Q: What does HSE06 on r2SCAN geometries give for a Zn atom (neighbours O at 1.85, 1.96 and 2.03 Å; H at 1.71 Å; nearest metal Zn at 2.50 Å; 1.71 Å from the defect) at an O vacancy holding two H (charge 0; as two H on metals; the missing O was bonded to 1 In and 3 Zn; nearest metals Zn at 1.9 Å, In at 2.0 Å, Zn at 2.1 Å, Zn at 2.9 Å and Zn at 3.1 Å) in InGaZnO4 (amorphous, low density, 4.75 g/cm³) (remark: such values missed their lab check; a learned potential made the glass)?
A: The ⁶⁷Zn C_Q is -26.1 MHz and the EFG tensor asymmetry is 0.13.